According to r²SCAN, an In atom (bonded to 5 O; to 6 O without the defect; 2.57 Å from the defect) at an O vacancy (charge 0; the missing O was bonded to 3 In and 1 Ga; nearest metals Ga at 1.8 Å, In at 2.0 Å, In at 2.3 Å, In at 2.6 Å and Ga at 3.6 Å) in InGaZnO4 in the amorphous state (remark: such values missed their lab check, which had only other elements; a learned potential made the glass; it may ionize in a larger cell; the sign means little, as η is near 1) has a ¹¹⁵In NQCC (C_Q) of -177 MHz and an EFG asymmetry parameter η of 0.94.
At the r²SCAN level, an In atom (bonded to 6 O; to 5 O without the defect; 2.58 Å from the defect) at interstitial H (charge +1; as a hydroxyl; nearest metals In at 2.5 Å, In at 2.6 Å, In at 2.6 Å, In at 2.9 Å and In at 3.1 Å) in a-InGaZnO (In:Ga:Zn = 10:1:1) (remark: such values missed their lab check, which had only other elements; a learned potential made the glass) shows a ¹¹⁵In NQCC (C_Q) of 170 MHz and an EFG asymmetry parameter η of 0.49.
According to r²SCAN, an In atom (neighbours O at 2.04, 2.22, 2.23, 2.32 and 2.43 Å; H at 1.80 Å; nearest metal Ga at 2.93 Å; 1.8 Å from the defect) at an O vacancy holding one H (charge +1; as H on metal; the missing O was bonded to 2 In and 1 Zn; nearest metals In at 1.8 Å, Zn at 1.9 Å, In at 2.1 Å, In at 3.3 Å and Zn at 3.4 Å) in a-InGaZnO (In:Ga:Zn = 3:1:1) (remark: such values missed their lab check, which had only other elements; a learned potential made the glass; includes a lasting rearrangement of the glass) has a ¹¹⁵In NQCC (C_Q) of -360 MHz and an EFG asymmetry parameter η of 0.50.
At the r²SCAN level, an In atom (bonded to 5 O at 2.12 to 2.18 Å) in a-InGaZnO (In:Ga:Zn = 3:1:2) (undefected host, quenched structure no. 7) (remark: such values missed their lab check, which had only other elements; a learned potential made the glass) shows a ¹¹⁵In NQCC (C_Q) of 172 MHz and an EFG asymmetry parameter η of 0.88.
According to HSE06 on r2SCAN geometries, an In atom (bonded to 5 O; to 6 O without the defect; 2.07 Å from the defect) at an O vacancy (charge 0; the missing O was bonded to 4 In; nearest metals In at 1.6 Å, In at 2.1 Å, In at 2.1 Å and In at 2.7 Å) in In2O3 in the amorphous state (remark: such values missed their lab check, which had only other elements; a learned potential made the glass; it may ionize in a larger cell) has a ¹¹⁵In NQCC (C_Q) of -148 MHz.
At the HSE06 on r2SCAN geometries level, an In atom (bonded to 5 O at 2.09 to 2.32 Å) in In-Ga-O in the amorphous phase (In:Ga at. ratio 3:1) (undefected host, quenched structure no. 4) (remark: such values missed their lab check, which had only other elements; a learned potential made the glass) shows a ¹¹⁵In NQCC (C_Q) of -139 MHz.
According to r²SCAN, an In atom (bonded to 5 O; 3.79 Å from the defect) at interstitial H (charge -1; as a hydroxyl; nearest metals Ga at 2.4 Å, Zn at 2.6 Å, Ga at 2.6 Å, Ga at 2.6 Å and In at 2.9 Å) in a-InGaZnO (In:Ga:Zn = 2:1:1) (remark: such values missed their lab check, which had only other elements; a learned potential made the glass; the structure isn't a minimum in HSE06; metals trap two of the electrons, and in HSE06 such forms are almost never as stable as charge +1; includes a lasting rearrangement of the glass) has a ¹¹⁵In NQCC (C_Q) of 77 MHz and an EFG asymmetry parameter η of 0.61.